First-principles data

Mn2ZnF6 in P42/mnm; r2SCAN+U; mean surface energy of the equilibrium shape: 0.61 J/m²; share of the equilibrium shape on its main form of face: 46 %; flatness of the equilibrium shape: 1; elongation of the equilibrium shape: 1.045; sphericity of the equilibrium shape: 0.93; formation energy of a 5 nm particle: -2.772 eV per atom
cubic Ti2C; DFT-r2SCAN; mean surface energy of the equilibrium shape: 2.19 J/m²; share of the equilibrium shape on its main form of face: 69 %; flatness of the equilibrium shape: 1; elongation of the equilibrium shape: 1; sphericity of the equilibrium shape: 0.90; formation energy of a 5 nm particle: -0.504 eV per atom
Sc6GeS4 in C2/m; DFT-r2SCAN; mean surface energy of the equilibrium shape: 0.747 J/m²; share of the equilibrium shape on its main form of face: 65 %; flatness of the equilibrium shape: 1.04; elongation of the equilibrium shape: 1.02; sphericity of the equilibrium shape: 0.81; formation energy of a 5 nm particle: -1.585 eV per atom
TaHfGe in I4/mmm; r2SCAN+rVV10; mean surface energy of the equilibrium shape: 2.39 J/m²; flatness of the equilibrium shape: 1.09; elongation of the equilibrium shape: 1; sphericity of the equilibrium shape: 0.93; formation energy of a 5 nm particle: -0.305 eV per atom
CrTeCl in Pmmn; r2SCAN+rVV10; mean surface energy of the equilibrium shape: 0.27 J/m²; share of the equilibrium shape on its main form of face: 54 %; flatness of the equilibrium shape: 2.58; elongation of the equilibrium shape: 1.14; sphericity of the equilibrium shape: 0.76; formation energy of a 5 nm particle: -0.855 eV per atom
Y5BiTe5 in Cm; r2SCAN+rVV10; mean surface energy of the equilibrium shape: 0.592 J/m²; share of the equilibrium shape on its main form of face: 61 %; flatness of the equilibrium shape: 1.06; elongation of the equilibrium shape: 1; sphericity of the equilibrium shape: 0.83; formation energy of a 5 nm particle: -1.398 eV per atom
Bi13O20 in P23; r2SCAN+rVV10; mean surface energy of the equilibrium shape: 0.655 J/m²; flatness of the equilibrium shape: 1; elongation of the equilibrium shape: 1; formation energy of a 5 nm particle: -1.223 eV per atom
Al3Pd2Ba in P6/mmm; r2SCAN+rVV10; mean surface energy of the equilibrium shape: 1.062 J/m²; share of the equilibrium shape on its main form of face: 30 %; flatness of the equilibrium shape: 1; elongation of the equilibrium shape: 1.16; sphericity of the equilibrium shape: 0.97; formation energy of a 5 nm particle: -0.444 eV per atom
W2N in I41/amd; r2SCAN+rVV10; mean surface energy of the equilibrium shape: 2.68 J/m²; flatness of the equilibrium shape: 1.01; elongation of the equilibrium shape: 1; sphericity of the equilibrium shape: 0.97; formation energy of a 5 nm particle: 0.087 eV per atom
MgAl2GeN4 in Pmn21; DFT-r2SCAN; mean surface energy of the equilibrium shape: 2.32 J/m²; flatness of the equilibrium shape: 1.05; formation energy of a 5 nm particle: -0.969 eV per atom
Zr2MoIn in Fm-3m; DFT-r2SCAN; mean surface energy of the equilibrium shape: 1.84 J/m²; flatness of the equilibrium shape: 1; elongation of the equilibrium shape: 1; sphericity of the equilibrium shape: 0.98; formation energy of a 5 nm particle: 0.098 eV per atom
Sc5AsS4 in C2/m; r2SCAN+rVV10; mean surface energy of the equilibrium shape: 0.828 J/m²; flatness of the equilibrium shape: 1; elongation of the equilibrium shape: 1.01; sphericity of the equilibrium shape: 0.81; formation energy of a 5 nm particle: -1.911 eV per atom